DFT results

- gaseous TiF(OH), name: fluoro(hydroxo)titanium: ωB97M-V//ωB97X-D3(BJ) (remark: the singlet is spin-contaminated, so the true gap is probably about twice this) E_el(S = 0) − E_el(S = 1) 0.32 eV
- gaseous P(OH)2⁻, triplet, in loosely held pieces, anion of: dihydroxophosphorus: B2GP-PLYP-D3(BJ)//ωB97X-D3(BJ) (remark: a ground state's spin is unsure) E_el(S = 0) − E_el(S = 1) 0.30 eV
- gaseous NbBr3, name: niobium tribromide: PBE0-D3(BJ)//ωB97X-D3(BJ) (remark: the singlet is spin-contaminated, so the true gap is probably about twice this) E_el(S = 0) − E_el(S = 1) 0.25 eV
- gaseous MoI5⁻, triplet, anion of: molybdenum pentaiodide: ωB97M-V//ωB97X-D3(BJ) (remark: the singlet is spin-contaminated, so the true gap is probably about twice this) E_el(S = 0) − E_el(S = 1) 0.37 eV
- gaseous In(PH3)⁻, triplet, anion of: (phosphine)indium: r2SCAN-D4//ωB97X-D3(BJ) (remark: the singlet is spin-contaminated, so the true gap is probably about twice this) E_el(S = 0) − E_el(S = 1) 0.11 eV
- gaseous IrCl(CO), name: carbonylchloroiridium: B2GP-PLYP-D3(BJ)//ωB97X-D3(BJ) (remark: the singlet is spin-contaminated, so the true gap is probably about twice this) E_el(S = 0) − E_el(S = 1) 0.26 eV
- gaseous VBr2⁺, triplet, cation of: vanadium dibromide: B2GP-PLYP-D3(BJ)//ωB97X-D3(BJ) (remark: the singlet is spin-contaminated, so the true gap is probably about twice this) E_el(S = 0) − E_el(S = 1) 0.40 eV
- gaseous IrF3(OH)⁻, triplet, anion of: trifluoro(hydroxo)iridium: ωB97M-V//ωB97X-D3(BJ) (remark: the singlet is spin-contaminated, so the true gap is probably about twice this) E_el(S = 0) − E_el(S = 1) 0.35 eV